Computed values

DD-r²SCAN run on c-BN, Cu-for-B substitution, N↑ − N↓ equivalent to 3 μB at q = +1 and 2 μB at q = 0 (remark: such barriers missed their lab check, and real ones can be far lower) finished: classical h⁺ capture barrier (CCD curve crossing, q_initial = 0) = 0.30 eV, Marcus barrier for hole capture in charge state 0 = 0.25 eV
HSE run on sinoite (N₂OSi₂), substitutional carbon on the nitrogen site (CN), total magnetic moment 1 μB for q = 0 and 0 μB for q = -1 (remark: such barriers missed their lab check, and real ones can be far lower) finished: electron capture barrier E_b (classical, CCD, initial charge state q = 0) = 2.38 eV, electron capture barrier from Marcus theory (initial charge state 0) = 2.27 eV, classical h⁺ capture barrier (CCD curve crossing, q_initial = -1) = 0.85 eV, Marcus barrier for hole capture in charge state -1 = 0.74 eV
HSE run on AsGa, interstitial hydrogen atom adjacent to substitutional oxygen on the arsenic site (Hᵢ–O_{As}), total magnetic moment 0 μB for q = +2 and 1 μB for q = +1 (remark: one charge is never the lowest (negative U); one vibration describes it poorly; such barriers missed their lab check, and real ones can be far lower) finished: classical h⁺ capture barrier (CCD curve crossing, q_initial = +1) = 0.00 eV, Marcus barrier for hole capture in charge state +1 = 0.00 eV
HISS run on cubic diamond (C), substitutional lithium atom (LiC), total magnetic moment 1 μB for q = -2 and 0 μB for q = -3 (remark: an unsure charge correction; such barriers missed their lab check, and real ones can be far lower) finished: electron capture barrier E_b (classical, CCD, initial charge state q = -2) = 1.38 eV, electron capture barrier from Marcus theory (initial charge state -2) = 1.68 eV
r²SCAN run on rutile TiO2 (P42/mnm), Pt on Ti's site, net spin 1 μB at charge +1 and 0 μB at charge 0 (remark: depends on the cell's size; the host also self-traps holes; such barriers missed their lab check, and real ones can be far lower) finished: classical h⁺ capture barrier (CCD curve crossing, q_initial = 0) = 0.05 eV
DD-r²SCAN run on hexagonal La₂O₃ (P3̄m1, trigonal), substitutional antimony on the lanthanum site (SbLa), total magnetic moment 0 μB for q = 0 and 1 μB for q = -1 (remark: one charge is never the lowest (negative U); from an extrapolated curve; such barriers missed their lab check, and real ones can be far lower) finished: electron capture barrier E_b (classical, CCD, initial charge state q = 0) = 0.19 eV, electron capture barrier from Marcus theory (initial charge state 0) = 0.14 eV
HSE run on quartz (O₂Si) (P3₂21, trigonal), substitutional zirconium on the silicon site adjacent to substitutional sulfur on the oxygen site (ZrSi–SO), M_tot = 1 μ_B at q = +3, M_tot = 0 μ_B at q = +2, metastable state at q = +2 (remark: it has rearranged away from the named sites; an unsure charge correction; one vibration describes it poorly; such barriers missed their lab check, and real ones can be far lower) finished: classical h⁺ capture barrier (CCD curve crossing, q_initial = +2) = 0.21 eV, Marcus barrier for hole capture in charge state +2 = 0.05 eV
HISS run on InGaZnO4 (P2/m), Zn on Ga's site next to a vacancy of Ga, with its cations ordered, net spin 3 μB at charge +1 and 2 μB at charge 0, in a metastable form at charge +1 (remark: the same atoms are lower as another defect; from an extrapolated curve; such barriers missed their lab check, and real ones can be far lower) finished: electron capture barrier E_b (classical, CCD, initial charge state q = +1) = 0.44 eV, electron capture barrier from Marcus theory (initial charge state +1) = 0.62 eV, classical h⁺ capture barrier (CCD curve crossing, q_initial = 0) = 0.01 eV, Marcus barrier for hole capture in charge state 0 = 0.03 eV
DD-r²SCAN run on monoclinic HfO2 (P21/c), W on Hf's site next to interstitial H, net spin 1 μB at charge 0 and 2 μB at charge -1 (remark: from an extrapolated curve; such barriers missed their lab check, and real ones can be far lower) finished: electron capture barrier E_b (classical, CCD, initial charge state q = 0) = 0.02 eV
DD-r²SCAN run on rutile O₂Sn, substitutional sulfur on the oxygen site (SO), total magnetic moment 1 μB for q = +1 and 0 μB for q = 0 (remark: one charge is never the lowest (negative U); such barriers missed their lab check, and real ones can be far lower) finished: electron capture barrier E_b (classical, CCD, initial charge state q = +1) = 0.68 eV, electron capture barrier from Marcus theory (initial charge state +1) = 0.59 eV, classical h⁺ capture barrier (CCD curve crossing, q_initial = 0) = 0.20 eV, Marcus barrier for hole capture in charge state 0 = 0.16 eV
DD-r²SCAN run on MgO, substitutional mercury on the magnesium site (HgMg), total magnetic moment 1 μB for q = +1 and 0 μB for q = 0 (remark: such barriers missed their lab check, and real ones can be far lower) finished: classical h⁺ capture barrier (CCD curve crossing, q_initial = 0) = 0.18 eV, Marcus barrier for hole capture in charge state 0 = 0.11 eV
DD-r²SCAN run on HfZrO4 (Pc), vacancy of O next to a vacancy of Zr, on the O site with 1 Hf + 2 Zr neighbours at a mean 2.11 Å, net spin 1 μB at charge +1 and 0 μB at charge 0, in a metastable form at charge +1 (remark: the carrier changes its orbital on the way; the host also self-traps holes; from an extrapolated curve; such barriers missed their lab check, and real ones can be far lower) finished: classical h⁺ capture barrier (CCD curve crossing, q_initial = 0) = 0.00 eV
HISS run on Ge, substitutional sulfur atom adjacent to a substitutional bismuth atom (SGe–BiGe), total magnetic moment 1 μB for q = 0 and 0 μB for q = -1 (remark: it has rearranged away from the named sites; one charge is never the lowest (negative U); such barriers missed their lab check, and real ones can be far lower) finished: electron capture barrier E_b (classical, CCD, initial charge state q = 0) = 0.04 eV
HISS run on wurtzite ZnO (P63mc), interstitial O, net spin 1 μB at charge +1 and 0 μB at charge 0 (remark: such barriers missed their lab check, and real ones can be far lower) finished: electron capture barrier E_b (classical, CCD, initial charge state q = +1) = 0.14 eV, electron capture barrier from Marcus theory (initial charge state +1) = 0.22 eV, classical h⁺ capture barrier (CCD curve crossing, q_initial = 0) = 0.01 eV, Marcus barrier for hole capture in charge state 0 = 0.02 eV
HSE run on 3C-CSi, substitutional copper on the silicon site (CuSi), total magnetic moment 2 μB for q = +1 and 3 μB for q = 0 (remark: the spin is unsure; such barriers missed their lab check, and real ones can be far lower) finished: classical h⁺ capture barrier (CCD curve crossing, q_initial = 0) = 0.00 eV, Marcus barrier for hole capture in charge state 0 = 0.00 eV
r²SCAN run on AlN, vacant aluminum site adjacent to substitutional calcium on the aluminum site (VAl–CaAl), M_tot = 2 μ_B at q = -2, M_tot = 1 μ_B at q = -3, metastable state at q = -2 (remark: the pair isn't bound at some charges; from an extrapolated curve; such barriers missed their lab check, and real ones can be far lower) finished: electron capture barrier E_b (classical, CCD, initial charge state q = -2) = 1.96 eV
HSE run on alpha-Al₂O₃ (R3̄c, rhombohedral), substitutional tungsten on the aluminum site (WAl), total magnetic moment 2 μB for q = +1 and 3 μB for q = 0 (remark: a lower state was found; such barriers missed their lab check, and real ones can be far lower) finished: electron capture barrier E_b (classical, CCD, initial charge state q = +1) = 1.66 eV, electron capture barrier from Marcus theory (initial charge state +1) = 1.67 eV, classical h⁺ capture barrier (CCD curve crossing, q_initial = 0) = 2.46 eV, Marcus barrier for hole capture in charge state 0 = 2.30 eV